Calculated properties

Within DD-PBE0 on HSE06 geometries, a niobium atom occupying an aluminum lattice site in alpha-aluminium oxide (space group R-3c) (charge -1, spin 3/2, about C3 symmetry, nucleus: Al with 6 O at 1.87 to 1.98 Å, 2.68 Å from the atom with the most spin) (remark: the isotropic part lacks core polarization) is found to have an isotropic ²⁷Al hyperfine coupling a of -3.69 MHz and an axial ²⁷Al hyperfine coupling b (A∥ = a + 2b) of 1.02 MHz.

Ca on Al's site next to Zr on Al's site in wurtzite AlN (space group P63mc) (charge -1, spin 1/2, about Cs symmetry, nucleus: Al with 4 N at 1.87 to 1.92 Å, 3.0 Å from the atom with the most spin) was studied in HSE06 (remark: the isotropic part lacks core polarization), where its isotropic ²⁷Al hyperfine coupling a equals 33.2 MHz and its axial ²⁷Al hyperfine coupling b (A∥ = a + 2b) equals 0.60 MHz.